Computed values

We ran PBEsol on tetragonal CaPdSi [P4/nmm] and found that its density of states within about 0.2 eV of the Fermi energy is 0.598 states/eV per atom, its polycrystalline shear modulus in the Voigt-Reuss-Hill approximation is 36.69 GPa, its VRH-averaged elastic modulus E is 93.82 GPa, its elastic stiffness constant C11 is 126.7 GPa, its elastic stiffness constant C12 is 30.37 GPa and its elastic stiffness constant C13 is 52.90 GPa. We ran PBEsol on orthorhombic SrZnInGa2 [Imm2] and found that its density of states within about 0.2 eV of the Fermi energy is 0.289 states/eV per atom, its polycrystalline shear modulus in the Voigt-Reuss-Hill approximation is 30.48 GPa, its VRH-averaged elastic modulus E is 76.84 GPa, its polarization-averaged intraband plasma energy is 5.324 eV, its direction-averaged ρλ is 16.33 10⁻¹⁶ Ω m² and its ν_H is 0.261.